At the DFT-HSE06 level, mercury vanadium oxide (Hg3V2O8) [Cmce, orthorhombic] shows a V/N of 16.0 A^3/atom.